Computed values

antiferrodistortive strontium titanate, Tc replacing Ti (Tc$_\text{Ti}$), charge +3, atom: Ti with 6 O at 1.93 to 2.00 Å, 5.5 Å from the defect by PBEsol ΔSCF on r2SCAN geometries (remark: such values missed their lab check, which had only other elements) -> Ti 2p core-level shift relative to the perfect crystal 0.09 eV
amorphous HfO$_{2}$/amorphous SiO$_{2}$ stack sandwiched between TiN(001) electrodes with 1.7 additional oxygen atoms/nm², Ti atom (bonded to 5 N at 1.99 to 2.17 Å and 1 Cl at 2.69 Å; bonded to the added Cl; in the electrode's outer plane against the amorphous HfO2) at Cl on O's site (2.4 Å into the amorphous HfO2 from the electrode's outer plane) in a stack by PBEsol ΔSCF on r2SCAN geometries (remark: atoms' shifts narrowly missed their lab check; one small model of the interface; the stack has a lower, rebuilt form; includes a wider rearrangement of the stack) -> change in the same atom's Ti 2p binding energy on introducing the defect -0.29 eV, initial-state contribution to the Ti 2p core-level shift relative to the same atom without the defect -0.29 eV, final-state contribution to the Ti 2p core-level shift relative to the same atom without the defect 0.00 eV